Computed values

According to DFT (r2SCAN), Ba2Pb (Pnma) has an electron DOS effective mass of 0.35 mₑ, an effective DOS N$_c$ (T = 300 K) of 5.2e+18 cm^-3, an energy of the next conduction band above the lowest one of 0.30 eV, a hole effective mass m$_p$* of 0.36 mₑ, a density-of-states mass m$_d$* for holes of 0.55 mₑ and an effective density of states at the valence band edge at 300 K of 1e+19 cm^-3.
According to r2SCAN+rVV10, C$_9$H$_{11}$FN$_2$O$_3$ (#2) has an electron DOS effective mass of 6.0 mₑ, an effective DOS N$_c$ (T = 300 K) of 3.7e+20 cm^-3, an energy of the next conduction band above the lowest one of 0.34 eV, a hole effective mass m$_p$* of 11 mₑ, a density-of-states mass m$_d$* for holes of 9.8 mₑ and an effective density of states at the valence band edge at 300 K of 7.7e+20 cm^-3.
According to r2SCAN+rVV10, NaInBr$_3$ (#146) has an electron DOS effective mass of 3.2 mₑ, an effective DOS N$_c$ (T = 300 K) of 1.4e+20 cm^-3, an energy of the next conduction band above the lowest one of 1.97 eV, a hole effective mass m$_p$* of 2.6 mₑ, a density-of-states mass m$_d$* for holes of 7.5 mₑ and an effective density of states at the valence band edge at 300 K of 5.1e+20 cm^-3.
At the DFT (r2SCAN) level, BaSr2WN4 (Pmn21) shows an electron DOS effective mass of 0.90 mₑ, an effective DOS N$_c$ (T = 300 K) of 2.1e+19 cm^-3, an energy of the next conduction band above the lowest one of 0.25 eV, a hole effective mass m$_p$* of 2.4 mₑ, a density-of-states mass m$_d$* for holes of 3.5 mₑ and an effective density of states at the valence band edge at 300 K of 1.6e+20 cm^-3.
At the DFT (r2SCAN) level, K$_2$PuW$_3$O$_{12}$ (#166) shows an electron DOS effective mass of 2.5 mₑ, an effective DOS N$_c$ (T = 300 K) of 9.8e+19 cm^-3, a separation between the lowest conduction band and the next one of the same spin of 0.00 eV, a hole effective mass m$_p$* of 3.5 mₑ, a density-of-states mass m$_d$* for holes of 3.8 mₑ and an effective density of states at the valence band edge at 300 K of 1.9e+20 cm^-3.
According to r2SCAN+rVV10, C$_4$H$_{12}$F$_6$N$_{10}$Si (#2) has an electron DOS effective mass of 3.6 mₑ, an effective DOS N$_c$ (T = 300 K) of 1.7e+20 cm^-3, an energy of the next conduction band above the lowest one of 0.35 eV, a hole effective mass m$_p$* of 4.3 mₑ, a density-of-states mass m$_d$* for holes of 4.9 mₑ and an effective density of states at the valence band edge at 300 K of 2.8e+20 cm^-3.
According to r2SCAN+rVV10, C$_9$H$_{20}$N$_4$ (#36) has an electron DOS effective mass of 4.4 mₑ, an effective DOS N$_c$ (T = 300 K) of 2.3e+20 cm^-3, an energy of the next conduction band above the lowest one of 0.00 eV, a density-of-states mass m$_d$* for holes of 25 mₑ, an effective density of states at the valence band edge at 300 K of 3.2e+21 cm^-3 and an energy offset between the first and second valence bands of 0.00 eV.
At the r2SCAN+U level, MnFe$_2$(PO$_4$)$_2$·2H$_2$O (#2) shows an electron DOS effective mass of 10 mₑ, an effective DOS N$_c$ (T = 300 K) of 8.5e+20 cm^-3, a separation between the lowest conduction band and the next one of the same spin of 0.00 eV, a density-of-states mass m$_d$* for holes of 20 mₑ, an effective density of states at the valence band edge at 300 K of 2.2e+21 cm^-3 and a separation of the two highest valence bands in the VBM spin channel of 0.00 eV.
According to r2SCAN+rVV10, NaTlIn$_2$Br$_4$ (#10) has an electron DOS effective mass of 0.61 mₑ, an effective DOS N$_c$ (T = 300 K) of 1.2e+19 cm^-3, an energy of the next conduction band above the lowest one of 0.00 eV, a hole effective mass m$_p$* of 0.34 mₑ, a density-of-states mass m$_d$* for holes of 0.33 mₑ and an effective density of states at the valence band edge at 300 K of 4.8e+18 cm^-3.
At the DFT (r2SCAN) level, Zn$_4$OF$_6$ (#186) shows an electron DOS effective mass of 0.37 mₑ, an effective DOS N$_c$ (T = 300 K) of 5.7e+18 cm^-3, an energy of the next conduction band above the lowest one of 4.02 eV, a hole effective mass m$_p$* of 3.9 mₑ, a density-of-states mass m$_d$* for holes of 5.6 mₑ and an effective density of states at the valence band edge at 300 K of 3.3e+20 cm^-3.
According to r2SCAN+rVV10, C$_4$H$_8$F$_2$O$_6$Pb$_2$S$_2$ (#15) has an electron DOS effective mass of 6.3 mₑ, an effective DOS N$_c$ (T = 300 K) of 4e+20 cm^-3, an energy of the next conduction band above the lowest one of 0.00 eV, a hole effective mass m$_p$* of 3.1 mₑ, a density-of-states mass m$_d$* for holes of 4.6 mₑ and an effective density of states at the valence band edge at 300 K of 2.5e+20 cm^-3.
At the DFT (r2SCAN) level, CaCm$_2$H$_8$ (#71) shows an electron DOS effective mass of 1.5 mₑ, an effective DOS N$_c$ (T = 300 K) of 4.7e+19 cm^-3, a separation between the lowest conduction band and the next one of the same spin of 0.13 eV, a hole effective mass m$_p$* of 0.19 mₑ, a density-of-states mass m$_d$* for holes of 0.89 mₑ and an effective density of states at the valence band edge at 300 K of 2.1e+19 cm^-3.
According to DFT (r2SCAN), FrBe$_2$(BO$_3$)F$_2$ (#155) has an electron DOS effective mass of 0.45 mₑ, an effective DOS N$_c$ (T = 300 K) of 7.7e+18 cm^-3, an energy of the next conduction band above the lowest one of 2.06 eV, a hole effective mass m$_p$* of 3.7 mₑ, a density-of-states mass m$_d$* for holes of 6.7 mₑ and an effective density of states at the valence band edge at 300 K of 4.4e+20 cm^-3.
At the r2SCAN+U+rVV10 level, (NH$_4$)$_2$Co[B$_6$O$_7$(OH)$_6$]$_2$·4H$_2$O (#2) shows an electron DOS effective mass of 15 mₑ, an effective DOS N$_c$ (T = 300 K) of 1.5e+21 cm^-3, a separation between the lowest conduction band and the next one of the same spin of 1.05 eV, an exchange splitting between the conduction band minima of the two spin channels of 1.21 eV, a density-of-states mass m$_d$* for holes of 15 mₑ and an effective density of states at the valence band edge at 300 K of 1.4e+21 cm^-3.
At the r2SCAN+rVV10 level, C$_{24}$H$_{30}$N$_4$O$_6$P$_2$ (#2) shows an electron DOS effective mass of 8.2 mₑ, an effective DOS N$_c$ (T = 300 K) of 5.9e+20 cm^-3, an energy of the next conduction band above the lowest one of 0.38 eV, a hole effective mass m$_p$* of 30 mₑ, a density-of-states mass m$_d$* for holes of 14 mₑ and an effective density of states at the valence band edge at 300 K of 1.3e+21 cm^-3.
According to DFT (r2SCAN), K2CoH5 (P4/mmm) has an electron DOS effective mass of 6.5 mₑ, an effective DOS N$_c$ (T = 300 K) of 4.1e+20 cm^-3, an energy of the next conduction band above the lowest one of 1.86 eV, a hole effective mass m$_p$* of 19 mₑ, a density-of-states mass m$_d$* for holes of 35 mₑ and an effective density of states at the valence band edge at 300 K of 5.2e+21 cm^-3.